First-principles data

When SiF2I2 adsorbed on C49 TiSi2(021) with Si termination (a < c < b setting) is calculated with detailed balance with unit sticking on optB88-vdW//rev-vdW-DF2 (remark: the same calculation in rev-vdW-DF2 missed its lab check on binding energies), the base-10 logarithm of the desorption rate constant in s⁻¹ at 200 °C is 11.8, the base-10 logarithm of the desorption rate constant in s⁻¹ at 300 °C is 12.7 and the base-10 logarithm of the desorption rate constant in s⁻¹ at 400 °C is 13.2. When SiH2N(C(CH3)(NCH3))(CH3) adsorbed on Si-terminated MnP-type RhSi(011) (axes b < a < c) is calculated with rev-vdW-DF2, the N–Si bond length in the adsorbate is 1.84 Å and the longest Si-H bond length in the adsorbate is 1.77 Å.